HSE run on PbCd3S2Te2 (P3m1) finished: mean electron effective mass = 0.23 m_e
HLE16 run on BiSbIn2O6 (Pmn21) (remark: doubtful) finished: hole mass (harmonic mean over directions) = 4.399 m_e
GGA-PBEsol run on ZnAgSbO4 (I-4) finished: shear modulus (Hill average) = 10.83 GPa, Young's modulus (Hill average) = 29.76 GPa, elastic constant C11 = 67.84 GPa, elastic constant C12 = 55.80 GPa, elastic constant C13 = 36.75 GPa, elastic constant C33 = 32.39 GPa
LDA run on intermetallic MgMn4Sn (F-43m) finished: formation energy = 0.16 eV/atom
r²SCAN run on Al4CdAs4S (R3m) finished: mean electron effective mass = 0.34 m_e
r²SCAN run on Mn (R-3m), under 15 GPa pressure finished: lowest optical phonon at the zone centre (negative if imaginary) = 125.5 cm⁻¹
MN12-L run on magnesium beryllium carbide MgBeC4 (Cmmm) finished: hole mass (harmonic mean over directions) = 1.534 m_e
r²SCAN run on K2SiN2 (I4/mmm) finished: highest zone-centre vibration of the computed cell = 1255 cm⁻¹